Computed values

[rev-vdW-DF2] elementary step Hf(NH3)I* → Hf(NH3)* + I* at the Hf/N-terminated (100) surface of HfN: Hf-I distance in the transition state (breaking bond) = 3.89 Å, magnitude of the transition state's imaginary frequency (rigid slab) = 15 cm-1, net Bader charge on the adsorbate in the transition state = -0.18 e, zero-point correction to the forward barrier = 0.00 eV